Q: What does DFT (r2SCAN) give for Al2AgAu6 [Fmmm, no. 69]?
A: The calculated VBM–CBM gap is 0.0 eV.

Task: estimate the EV93 result for Al5NbTi6 [P2/m, no. 10].
Answer: calculated VBM–CBM gap 0.0 eV

Task: estimate the hybrid DFT (HSE06) result for PtSnNbS6 [P3m1, no. 156] (at 4 GPa).
Answer: calculated VBM–CBM gap 0.0 eV

Task: estimate the HSE12s result for C2H12Ga2N2 [P21/c] (at 0.5 GPa).
Answer: calculated VBM–CBM gap 6.1 eV

Q: What does DFT (r2SCAN) give for ScLuSi2 [Amm2, no. 38]?
A: The calculated VBM–CBM gap is 0.0 eV.

Task: estimate the DFT (r2SCAN) result for Al3CoRu2 [P4/mmm, no. 123].
Answer: calculated VBM–CBM gap 0.0 eV

Q: What does DFT-PBEsol give for Pb2FeMn3F12 [C2, no. 5] (remark: doubtful: the gap is so narrow that the bands may be crossed or inverted)?
A: The calculated VBM–CBM gap is 0.1 eV.

Task: estimate the TM result for Sn2AgCuPd4 [P4/nmm, no. 129] (at 4 GPa).
Answer: calculated VBM–CBM gap 0.0 eV

Q: What does DFT-PBEsol give for ZnTl2F4 [I4/mmm, no. 139] ((001) in-plane biaxial strain of -2%)?
A: The calculated VBM–CBM gap is 3.3 eV.

Task: estimate the hybrid DFT (HSE06) result for CuPt5Ni4 [P4/mmm, no. 123].
Answer: calculated VBM–CBM gap 0.0 eV

Q: What does DFT (r2SCAN) give for Ni7Co5 [C2/m, no. 12]?
A: The calculated VBM–CBM gap is 0.0 eV.

Task: estimate the LAK result for NbMnFe [Imma].
Answer: calculated VBM–CBM gap 0.0 eV

Q: What does revTPSS give for SrGe2Se3 [Immm, no. 71] (same cell size and shape as SrSn2Se3)?
A: The calculated VBM–CBM gap is 1.2 eV.

Task: estimate the DD-RSH-CAM result for Ca2Ta2O7 [Fd-3m].
Answer: calculated VBM–CBM gap 4.6 eV

Q: What does mBEEF give for SbGaO3 [Pm-3m, no. 221]?
A: The calculated VBM–CBM gap is 1.2 eV.

Q: What does HSE06+D3 give for C8H7NS2 [P21, no. 4]?
A: The calculated VBM–CBM gap is 2.4 eV.